DFT results

rhombohedral ordered Hf0.5Zr0.5C (space group R-3m), P dopant on a C site, sublattice concentration 1/14 by r²SCAN => electronic density of states near the Fermi level (within about 0.4 eV) 0.140 states/eV per atom
monoclinic Al2Si2O7 (001) (space group C2/c), 4.4 Å thick film by GGA-PBE => VBM depth below vacuum 6.27 eV
cubic AlAs, Si dopant on an As site, sublattice concentration 1/16 by GGA-PBEsol (remark: doubtful: it includes the strain energy of another functional's geometry) => substitution energy E_sub 2.05 eV
Ga-I (010), 11.6 Å thick film by PBE+D3(BJ) (remark: doubtful: it includes the strain energy of another functional's geometry) => E_surf 1.08 J/m^2 [expt.: Ga (Cmce): mean surface energy = 0.77 J/m² (293 K)]
diamond-cubic Ge (110) (space group Fd-3m), hydrogen-terminated film, 8.0 Å thick by GGA-PBE => conduction band minimum below the vacuum level 3.63 eV
orthorhombic FeNiB2 (space group Amm2) by GGA-PBEsol => volume per atom 7.7 Å3/atom
NbCr2Ga (space group Ama2) by PET-OMat-S (machine-learned potential) => volume per atom 14.0 Å3/atom
Zn, (0001) film, about 7 Å thick, with Ag for the outermost Zn by GGA-PBEsol => E_vac − E_F 4.90 eV
orthorhombic TiMo (010) (space group Cmmm), 4.6 Å thick film by LDA => E_vac − E_F 4.86 eV
monoclinic Pt2AgCu4Al3 (010) (space group Cm), 8.4 Å thick film by GGA-PBE => E_vac − E_F 4.60 eV
orthorhombic RhCo (100) (space group Pmmn), 9.1 Å thick film by optB88-vdW => calculated VBM–CBM gap 0.00 eV
cubic Cr (111) (space group Im-3m), 4.1 Å thick film by WC => electronic density of states near the Fermi level (within about 0.2 eV) 0.858 states/eV per atom
cubic Ni (001) (space group Fm-3m), 8.8 Å thick film by GGA-PBE => E_vac − E_F 4.90 eV [expt.: work function = 5.22 eV ((001) face)]
trigonal PbZnSSe (space group P3m1) by PBE+D3(BJ) => lattice parameter along the a axis 3.913 Å, c lattice constant 15.16 Å
B1 NbC by PW91 => electronic density of states near the Fermi level (within about 0.2 eV) 0.372 states/eV per atom, average Fermi velocity 7.955 10⁵ m/s
rhombohedral CaSnF6 (space group R-3), In dopant on a Sn site, sublattice concentration 1/4 by rSCAN => net spin magnetization integrated over the cell 1 Bohr magnetons, max. atomic spin moment m_s 0.135 Bohr magnetons
rhombohedral AlVC2 (space group R3m) by r²SCAN => hole conductivity effective mass (directional harmonic mean) 3.556 m_0
hexagonal close-packed Rh by GGA-PBE (remark: doubtful) => average Fermi velocity 3.670 10⁵ m/s
hR6-CaSi2, neutral Si self-interstitial, supercell size: 24 atoms by GGA-PBE => electronic density of states near the Fermi level (within about 0.4 eV) 0.249 states/eV per atom
orthorhombic ordered Ge0.25Si0.75O2 (space group Immm) by GGA-PBEsol => lattice parameter along the a axis 5.472 Å, unit-cell parameter b 5.990 Å, c lattice constant 6.037 Å
monoclinic ordered Si0.5Ge0.5O2 (space group P21/c) by LDA => volume per atom 8.3 Å3/atom
WMoS2Se2 (space group Pm), sheet, 2 layers by r2SCAN+D3(BJ) => conduction band minimum below the vacuum level 4.08 eV
orthorhombic ordered Sn0.5Si0.5O2 (space group Cmmm) by TPSS => calculated VBM–CBM gap 2.30 eV
orthorhombic CoNiSi2 (010) (space group Pmn21), 5.1 Å thick film by GGA-PBEsol => electronic density of states near the Fermi level (within about 0.2 eV) 0.905 states/eV per atom